Pd12Ga3Sb [P4/mmm] by r²SCAN → orbital-resolved DOS at EF for Pd 4d (eV⁻¹ per Pd atom) 0.71, orbital-resolved DOS at EF for Ga 4s (eV⁻¹ per Ga atom) 0.20, orbital-resolved DOS at EF for Ga 4p (eV⁻¹ per Ga atom) 0.19, orbital-resolved DOS at EF for Sb 5s (eV⁻¹ per Sb atom) 0.041, orbital-resolved DOS at EF for Sb 5p (eV⁻¹ per Sb atom) 0.24
rhombohedral Ba-Mg compound Ba2Mg17 [No. 166] by r²SCAN → orbital-resolved DOS at EF for Ba 5d (eV⁻¹ per Ba atom) 1.32
tetragonal Ta-Nb-Mn compound TaNb2Mn [No. 123] by r²SCAN → orbital-resolved DOS at EF for Ta 5d (eV⁻¹ per Ta atom) 0.80, orbital-resolved DOS at EF for Nb 4d (eV⁻¹ per Nb atom) 0.89, orbital-resolved DOS at EF for Mn 3d (eV⁻¹ per Mn atom) 0.97
tetragonal Ti-Nb-Au compound Ti2NbAu [No. 123] by r²SCAN → orbital-resolved DOS at EF for Ti 3d (eV⁻¹ per Ti atom) 1.18, orbital-resolved DOS at EF for Nb 4d (eV⁻¹ per Nb atom) 0.80, orbital-resolved DOS at EF for Au 5d (eV⁻¹ per Au atom) 0.16
LaCrGe3 [P63/mmc] by r²SCAN → orbital-resolved DOS at EF for La 5d (eV⁻¹ per La atom) 0.18, orbital-resolved DOS at EF for La 4f (eV⁻¹ per La atom) 0.097, orbital-resolved DOS at EF for Cr 3d (eV⁻¹ per Cr atom) 0.46, orbital-resolved DOS at EF for Ge 4s (eV⁻¹ per Ge atom) 0.033, orbital-resolved DOS at EF for Ge 4p (eV⁻¹ per Ge atom) 0.14
tetragonal Ca-Sc-Ag compound Ca2ScAg2 [No. 127] by r²SCAN → orbital-resolved DOS at EF for Ca 3d (eV⁻¹ per Ca atom) 0.34, orbital-resolved DOS at EF for Sc 3d (eV⁻¹ per Sc atom) 1.21, orbital-resolved DOS at EF for Ag 4d (eV⁻¹ per Ag atom) 0.026
cubic yttrium magnesium carbide Y3Mg3C [No. 227] by r²SCAN → orbital-resolved DOS at EF for Y 4d (eV⁻¹ per Y atom) 1.23, orbital-resolved DOS at EF for C 2p (eV⁻¹ per C atom) 0.16
tetragonal Zr-Ti-Ru compound ZrTi2Ru [No. 123] by r²SCAN → orbital-resolved DOS at EF for Zr 4d (eV⁻¹ per Zr atom) 0.87, orbital-resolved DOS at EF for Ti 3d (eV⁻¹ per Ti atom) 0.96, orbital-resolved DOS at EF for Ru 4d (eV⁻¹ per Ru atom) 0.23
monoclinic La-Rh-Ga compound La8RhGa2 [No. 12] by r²SCAN → orbital-resolved DOS at EF for La 5d (eV⁻¹ per La atom) 0.84, orbital-resolved DOS at EF for La 4f (eV⁻¹ per La atom) 0.10, orbital-resolved DOS at EF for Rh 4d (eV⁻¹ per Rh atom) 0.40, orbital-resolved DOS at EF for Ga 4s (eV⁻¹ per Ga atom) 0.020, orbital-resolved DOS at EF for Ga 4p (eV⁻¹ per Ga atom) 0.21
AgNiPd2O6 [C2/m] by r²SCAN+U → orbital-resolved DOS at EF for Ag 4d (eV⁻¹ per Ag atom) 0.096, orbital-resolved DOS at EF for Ni 3d (eV⁻¹ per Ni atom) 0.062, orbital-resolved DOS at EF for Pd 4d (eV⁻¹ per Pd atom) 0.012, orbital-resolved DOS at EF for O 2p (eV⁻¹ per O atom) 0.033
Ti4Nb2Ga3C3 [C2/c] by r²SCAN → orbital-resolved DOS at EF for Ti 3d (eV⁻¹ per Ti atom) 0.68, orbital-resolved DOS at EF for Nb 4d (eV⁻¹ per Nb atom) 0.60, orbital-resolved DOS at EF for Ga 4s (eV⁻¹ per Ga atom) 0.014, orbital-resolved DOS at EF for Ga 4p (eV⁻¹ per Ga atom) 0.12, orbital-resolved DOS at EF for C 2p (eV⁻¹ per C atom) 0.025
monoclinic potassium plutonium zirconium sulfide K3Pu2ZrS6 [No. 12] by r²SCAN+rVV10 → orbital-resolved DOS at EF for Pu 6d (eV⁻¹ per Pu atom) 0.20, orbital-resolved DOS at EF for Pu 5f (eV⁻¹ per Pu atom) 1.43, orbital-resolved DOS at EF for Zr 4d (eV⁻¹ per Zr atom) 0.92, orbital-resolved DOS at EF for S 3p (eV⁻¹ per S atom) 0.038
hexagonal magnesium iridium tin silicide Mg4Ir2SnSi [No. 187] by r²SCAN → orbital-resolved DOS at EF for Ir 5d (eV⁻¹ per Ir atom) 0.34, orbital-resolved DOS at EF for Sn 5s (eV⁻¹ per Sn atom) 0.032, orbital-resolved DOS at EF for Sn 5p (eV⁻¹ per Sn atom) 0.40, orbital-resolved DOS at EF for Si 3p (eV⁻¹ per Si atom) 0.39
tetragonal Ca-Ga compound CaGa4 [No. 139] by r²SCAN → orbital-resolved DOS at EF for Ca 3d (eV⁻¹ per Ca atom) 0.11, orbital-resolved DOS at EF for Ga 4s (eV⁻¹ per Ga atom) 0.031, orbital-resolved DOS at EF for Ga 4p (eV⁻¹ per Ga atom) 0.12
rhombohedral Te [No. 166] by r²SCAN+rVV10 → orbital-resolved DOS at EF for Te 5s (eV⁻¹ per Te atom) 0.029, orbital-resolved DOS at EF for Te 5p (eV⁻¹ per Te atom) 0.50
orthorhombic Ir-Pd-Al compound IrPd2Al2 [No. 65] by r²SCAN → orbital-resolved DOS at EF for Ir 5d (eV⁻¹ per Ir atom) 0.094, orbital-resolved DOS at EF for Pd 4d (eV⁻¹ per Pd atom) 0.13, orbital-resolved DOS at EF for Al 3p (eV⁻¹ per Al atom) 0.13